Simulation summary

Task: estimate the ωB97M-V//ωB97X-D3(BJ) result for the neutral loss of F from rearranged gaseous TaHF4⁺ yielding the fragment ion TaHF3⁺ (remark: not checked against measurements).
Answer: dissociation energy at 0 K 3.57 eV

Q: What does ωB97M-V//ωB97X-D3(BJ) give for the gas-phase dissociation FeCpH(CO)⁻ → FeH(CO)⁻ + Cp (remark: not checked against measurements; spin-contaminated)?
A: The dissociation energy at 0 K is 3.27 eV.

Task: estimate the ωB97M-V//ωB97X-D3(BJ) result for the gas-phase dissociation InEt(hmds)⁻ → InEt + hmds⁻ (hmds: bis(trimethylsilyl)amido) (remark: not checked against measurements).
Answer: dissociation energy at 0 K 1.42 eV

Task: estimate the ωB97M-V//ωB97X-D3(BJ) result for the gas-phase dissociation Ir(EtCp)(C2H4)2⁻ → Ir(EtCp)(C2H4)⁻ + C2H4 (remark: not checked against measurements; the ion is at best metastable).
Answer: dissociation energy at 0 K 0.61 eV

Q: What does ωB97M-V//ωB97X-D3(BJ) give for the gas-phase dissociation InMe2(GeH3)⁺ → InMe2 + GeH3⁺ (remark: not checked against measurements)?
A: The dissociation energy at 0 K is 2.62 eV.

Q: What does ωB97M-V//ωB97X-D3(BJ) give for the gas-phase dissociation P(vinyl)2⁻ → P(vinyl) + C2H3⁻ (remark: not checked against measurements)?
A: The dissociation energy at 0 K is 3.78 eV.

Task: estimate the ωB97M-V//ωB97X-D3(BJ) result for the gas-phase dissociation WF5(NCO)⁺ → WF4(NCO)⁺ + F (remark: not checked against measurements).
Answer: dissociation energy at 0 K 1.95 eV

Q: What does ωB97M-V//ωB97X-D3(BJ) give for the gas-phase dissociation SiH2(vinyl)⁺ → SiH(vinyl) + H⁺ (remark: not checked against measurements)?
A: The dissociation energy at 0 K is 9.13 eV.

Q: What does ωB97M-V//ωB97X-D3(BJ) give for formation of the F⁺ fragment ion from gaseous MoSF3⁺ by neutral loss of MoSF2 (remark: not checked against measurements)?
A: The dissociation energy at 0 K is 13.33 eV.

Q: What does ωB97M-V//ωB97X-D3(BJ) give for the gas-phase dissociation MgH(NMe2)⁻ → Mg(NMe2) + H⁻ (remark: not checked against measurements)?
A: The dissociation energy at 0 K is 2.47 eV.

Task: estimate the ωB97M-V//ωB97X-D3(BJ) result for the gas-phase dissociation GaMe2(NSi2H6)⁺ → GaMe2⁺ + NSi2H6 (remark: not checked against measurements).
Answer: dissociation energy at 0 K 1.62 eV

Q: What does ωB97M-V//ωB97X-D3(BJ) give for the gas-phase dissociation AsH(tBu)⁺ (rearranged) → AsH⁺ + tBu (remark: not checked against measurements)?
A: The dissociation energy at 0 K is 4.01 eV.

Task: estimate the ωB97M-V//ωB97X-D3(BJ) result for the gas-phase dissociation TaO(OMe)3⁺ → Ta(OMe)3 + O⁺ (remark: not checked against measurements).
Answer: dissociation energy at 0 K 12.24 eV

Q: What does ωB97M-V//ωB97X-D3(BJ) give for the gas-phase dissociation ReO(NMe2)⁺ → ReO⁺ + NMe2 (remark: not checked against measurements; a ground state's spin is unsure)?
A: The dissociation energy at 0 K is 5.02 eV.

Q: What does ωB97M-V//ωB97X-D3(BJ) give for gas-phase fragmentation of the C6F6⁻ anion to C6F5⁻ and atomic fluorine (parent molecule: hexafluorobenzene) (remark: not checked against measurements)?
A: The dissociation energy at 0 K is 2.51 eV.

Task: estimate the ωB97M-V//ωB97X-D3(BJ) result for the gas-phase dissociation Ir(CO)(PH3)⁺ → Ir(CO)⁺ + PH3 (remark: not checked against measurements; includes a large, rough spin-orbit shift).
Answer: dissociation energy at 0 K 2.49 eV

Q: What does ωB97M-V//ωB97X-D3(BJ) give for the gas-phase reaction Sn(SiH3)3⁻ → Sn(SiH3)2 + SiH3⁻ (remark: not checked against measurements)?
A: The dissociation energy at 0 K is 3.12 eV.

Q: What does ωB97M-V//ωB97X-D3(BJ) give for the gas-phase fragmentation [CF3CHFCHF2]⁺ → [CF3CHF]⁺ + CHF2 (parent molecule: 1,1,1,2,3,3-hexafluoropropane) (remark: not checked against measurements)?
A: The dissociation energy at 0 K is 1.72 eV.

Task: estimate the ωB97M-V//ωB97X-D3(BJ) result for the gas-phase dissociation Pt(MeCp)Me2⁻ → Pt(MeCp)Me + CH3⁻ (remark: not checked against measurements; a ground state's spin is unsure).
Answer: dissociation energy at 0 K 4.11 eV

Task: estimate the ωB97M-V//ωB97X-D3(BJ) result for gas-phase fragmentation of the PtOF⁻ anion to PtF⁻ and atomic oxygen (remark: not checked against measurements).
Answer: dissociation energy at 0 K 5.52 eV

Task: estimate the ωB97M-V//ωB97X-D3(BJ) result for the gas-phase dissociation ZrF4(NH3)⁻ → ZrF3(NH3)⁻ + F (remark: not checked against measurements; the ion is at best metastable; a dipole-bound anion wouldn't show in this basis).
Answer: dissociation energy at 0 K 6.18 eV

Q: What does ωB97M-V//ωB97X-D3(BJ) give for the gas-phase dissociation Ir(MeCp)(C4H6)⁺ → Ir(C4H6) + MeCp⁺ (ligand: butadiene) (remark: not checked against measurements; a ground state's spin is unsure)?
A: The dissociation energy at 0 K is 6.82 eV.

Task: estimate the ωB97M-V//ωB97X-D3(BJ) result for the gas-phase dissociation Ir(NMe2)3⁺ → Ir(NMe2)2⁺ + NMe2 (remark: not checked against measurements; a ground state's spin is unsure).
Answer: dissociation energy at 0 K 3.30 eV

Task: estimate the ωB97M-V//ωB97X-D3(BJ) result for the gas-phase dissociation MoCl4(NCMe)⁺ → MoCl3(NCMe) + Cl⁺ (NCMe: acetonitrile) (remark: not checked against measurements).
Answer: dissociation energy at 0 K 8.10 eV